Calculations on Zn2STe (P3m1) (+1.5% uniaxial strain along [0001]) with PET-OMat-S (machine-learned potential) yield an E<sub>strained</sub> − E<sub>unstrained</sub> of 1.486 meV atom⁻¹ and a uniaxial tensile stress (negative in compression) of 1.329 GPa.
Calculations on triclinic WTeCl<sub>4</sub> (P-1, no. 2) with rVV10 (remark: doubtful) yield a directional harmonic mean hole mass ⟨1/m<sub>h</sub>*⟩⁻¹ of 1.431 mₑ.
With DFT (PBEsol), we obtain for rhombohedral LaIrH<sub>6</sub> (R-3m, no. 166) (-2.4% biaxial strain in the (11-20) plane) an average volume per atom of 8.7 A^3/atom.
Calculations on monoclinic ordered AlSCl<sub>0.5</sub>Br<sub>0.5</sub> (Cm, no. 8) (+2.4% biaxial strain in the (010) plane, other dimensions held) with r²SCAN+D3(BJ) yield a lowest zone-centre optic mode frequency (negative when imaginary) of 51.93 cm-1.
Calculations on orthorhombic BaSrCaAs<sub>2</sub> (Cmc2<sub>1</sub>, no. 36) with r2SCAN meta-GGA yield an average volume per atom of 33.8 A^3/atom.
With DFT (PBEsol), we obtain for hexagonal CoPd<sub>5</sub> (P-62m, no. 189) a C<sub>13</sub> of 146.8 GPa, a C<sub>33</sub> of 320.4 GPa, a C<sub>44</sub> of 41.21 GPa, a largest local magnetic moment (spin contribution) of 2.214 μB, a polycrystalline Poisson's ratio ν (Hill average) of 0.367 and a v<sub>L</sub> (polycrystal) of 4.945 km/s.
With rVV10, we obtain for tetragonal ZnBr<sub>2</sub> (P4<sub>2</sub>/nmc, no. 137) a max. Γ phonon freq. (computed cell) of 241.4 cm-1.
Calculations on Lu2HfC2 (Immm) with rev-vdW-DF2 yield a N(E) within ~0.4 eV of E<sub>F</sub> of 0.424 states/eV per atom.
With PBEsol+DMFT, we obtain for W2IrRh (I4/mmm) a maximum PM-phase persistent d-shell moment of 0.030 μB, a largest instantaneous d-electron local moment of 1.268 μB and a quasiparticle mass enhancement of 1.018.
With vdW-DF-cx, we obtain for tetragonal RuCo<sub>3</sub>Al<sub>4</sub> (P4/mmm, no. 123) an average volume per atom of 12.0 A^3/atom.
With r2SCAN meta-GGA, we obtain for tetragonal Al<sub>4</sub>NSb<sub>3</sub> (I-42m, no. 121) (+4.5% uniaxial strain along [110], other dimensions held) an E<sub>strained</sub> − E<sub>unstrained</sub> of 18.71 meV atom⁻¹ and a uniaxial tensile stress (negative in compression) of 5.556 GPa.
Calculations on NaAgZnSiTe4 (I-4) with DFT (PBEsol) yield a C<sub>44</sub> of 0.93 GPa, a max. Γ phonon freq. (computed cell) of 344.8 cm-1 and a polycrystalline Poisson's ratio ν (Hill average) of 0.448.
With optB88-vdW, we obtain for ZrAg2 (I4/mmm) (remark: without LO-TO splitting) a highest-frequency Γ mode without LO–TO splitting of 178 cm-1.
With DFT (PBEsol), we obtain for Sc5Ga3N8 (R-3m) a lowest zone-centre optic mode frequency (negative when imaginary) of 63.56 cm-1, a mean electronic dielectric constant ε<sub>∞</sub> of 9.533, a lattice thermal conductivity (κ<sub>xx</sub> + κ<sub>yy</sub> + κ<sub>zz</sub>)/3 at room temperature of 9.204 W m⁻¹ K⁻¹, a lattice thermal conductivity κ<sub>⊥</sub> (normal to c) at room temperature of 10.10 W m⁻¹ K⁻¹, a κ<sub>l</sub>,avg (300 K, no isotope scattering) of 9.245 W m⁻¹ K⁻¹ and a zero-frequency electronic refractive index (directional average) of 3.088.
Calculations on O (C2/m) with DD-PBE0 yield a calculated energy gap of 2.97 eV.
Calculations on rhombohedral BaIr (R-3m, no. 166) with DFT (PBEsol) yield an average volume per atom of 36.1 A^3/atom.
As measured, Cu3As (phase not stated) has a formation enthalpy of -2.8 kcal/mol (298 K). With r2SCAN meta-GGA, we obtain for cubic Cu<sub>3</sub>As (Pm-3m, no. 221) an enthalpy of formation of 0.47 eV/atom.
With rVV10, we obtain for Hf2VSSe5 (P3m1) an enthalpy of formation of -1.10 eV/atom.
Calculations on cubic Sc<sub>6</sub>Al<sub>2</sub>CN (Fm-3m, no. 225) with r²SCAN+rVV10 yield an enthalpy of formation of -1.00 eV/atom.
Calculations on Sn2SSeTe2 (P3m1) with r²SCAN+rVV10 yield an average volume per atom of 28.1 A^3/atom.
With HSE06 hybrid DFT, we obtain for orthorhombic Nb<sub>5</sub>Ag (Cmmm, no. 65) (+3% uniaxial strain along [100]) a N(E) within ~0.2 eV of E<sub>F</sub> of 0.672 states/eV per atom, an E<sub>strained</sub> − E<sub>unstrained</sub> of 7.996 meV atom⁻¹ and a uniaxial tensile stress (negative in compression) of 4.978 GPa.
With mBEEF, we obtain for tetragonal CaHgF<sub>4</sub> (P4/mmm, no. 123) an average volume per atom of 14.4 A^3/atom.
Calculations on Zn4S2SeTe (I-42m) with PBE0 yield a calculated smallest direct gap of 2.987 eV.
Calculations on rhombohedral V<sub>2</sub>W<sub>3</sub> (R-3m, no. 166) with DFT (PBEsol) (remark: without LO-TO splitting) yield a highest-frequency Γ mode without LO–TO splitting of 286 cm-1.
Calculations on Mg2CuAgSb2 (P-4m2) with WC yield a N(E) within ~0.4 eV of E<sub>F</sub> of 0.139 states/eV per atom and a mixing energy relative to MgAgSb and MgCuSb in the F-43m structure of 4.931 meV atom⁻¹.
With r2SCAN meta-GGA, we obtain for tetragonal Ag<sub>2</sub>CdGeSe<sub>4</sub> (I-42m, no. 121) (on the lattice of Ag2CdSnSe4) a mean NN distance of 2.528 angstrom and a mean distance d<sub>avg</sub> of the 4 nearest atoms from the Ge site of 2.418 angstrom.
Calculations on Ti3MoSi2 (Fmm2) (+2% uniaxial strain along [010], other dimensions held) with HSE06 hybrid DFT (remark: without LO-TO splitting) yield a highest-frequency Γ mode without LO–TO splitting of 464 cm-1.
With OFR2, we obtain for trigonal ordered In<sub>0.5</sub>Al<sub>0.5</sub>N (P3m1, no. 156) (+0.5% biaxial strain in the (11-20) plane) an E<sub>strained</sub> − E<sub>unstrained</sub> of 1.402 meV atom⁻¹ and an average in-plane normal stress (+ tensile, − compressive) of 1.630 GPa.
Calculations on trigonal VTaNbC<sub>3</sub> (P-3m1, no. 164) with PET-OMat-S (machine-learned potential) (remark: without LO-TO splitting) yield a highest-frequency Γ mode without LO–TO splitting of 668 cm-1.
With r2SCAN meta-GGA, we obtain for D022 WNi<sub>3</sub> (at 5 GPa) a lattice constant a of 3.530 angstrom, a c-axis lattice parameter of 7.311 angstrom, a density ρ of 13.12 g/cm^3, a mean NN distance of 2.496 angstrom and a mean distance d<sub>avg</sub> of the 12 nearest atoms from the Ni site of 2.526 angstrom.
Calculations on CsSrH2F (P4/mmm) (on the lattice of CsCaH2F) with r²SCAN+D3(BJ)-ATM yield a lowest zone-centre optic mode frequency (negative when imaginary) of -40.70 cm-1, a mean electronic dielectric constant ε<sub>∞</sub> of 3.015, a zero-frequency electronic refractive index (directional average) of 1.736 and a refractive index difference n<sub>e</sub> − n<sub>o</sub> of 0.005.
Calculations on trigonal Sc<sub>2</sub>HfIr<sub>2</sub> (P-3m1, no. 164) (+2.25% uniaxial strain along [11-20]) with DFT (PBEsol) (remark: without LO-TO splitting) yield a highest-frequency Γ mode without LO–TO splitting of 257 cm-1.